amorphous oxide with a metal composition of In:Ga:Zn = 1:2:1, O atom (of a hydroxyl; neighbours Ga at 2.15 Å (which has 5 O), In at 2.19 Å (6 O), In at 2.27 Å (3 O); H at 0.969 Å; 0.97 Å from the defect) at interstitial H (charge -1; as a hydroxyl; nearest metals In at 2.6 Å, Ga at 2.6 Å, In at 2.6 Å, Ga at 2.9 Å and Ga at 3.3 Å) / r2SCAN ΔSCF (remark: a learned potential made the glass; metals trap two of the electrons, and in HSE06 such forms are almost never as stable as charge +1; includes a lasting rearrangement of the glass; without the cell's charged background, about 0.2 eV higher per unit of positive charge) / O 1s core-level shift (CLS) from the mean O binding energy in the pristine film 1.45 eV
tungstenite (tungsten disulfide) (P6<sub>3</sub>/mmc), substitutional tin on the tungsten site (Sn<sub>W</sub>), dopant-favourable growth limit, (Δμ_Sn, Δμ_W) = (-0.52, -1.7) eV with respect to the elements / r2SCAN+rVV10 with HSE06 band edges (remark: the defect may not keep this charge in a larger cell; not checked against measurements) / E<sub>form</sub> at the VBM (q = +2) 4.89 eV
corundum-type gallium(III) oxide, substitutional phosphorus on the oxygen site (P<sub>O</sub>), charge state -1, free-carrier scattering neglected, defect concentration 1 × 10²⁰ cm⁻³, directionally averaged / HSE06 (partly with r2SCAN force constants) + T-matrix and Boltzmann transport (remark: the same calculation in r2SCAN missed its lab check on dopants that give free carriers; the defect's scattering is probably a little low) / relative lowering of the 300 K lattice thermal conductivity 22 % / defect-induced thermal resistivity at room temperature 19 m K/kW
aqueous-phase Si–Br bond breaking by F⁻ attack on a SiH(SiH<sub>3</sub>)<sub>2</sub>–Br cluster representing silicon after halogen etching, 3 additional explicit H₂O, etchant at 1 mol L⁻¹, associative reaction path / ωB97M-V/SMD//B3LYP-D4 (remark: this method missed its lab check; rough, as its top isn't a saddle) / ΔG‡(25 °C, largest rise from reactants or any earlier minimum) 32.4 kJ mol⁻¹ / common logarithm of the transition-state theory (TST) rate per bond per second in 1 molar etchant at 25 °C 7.1 / per-bond log_10(k<sub>TST</sub>/L mol⁻¹ s⁻¹) at 25 °C in the dilute limit 7.1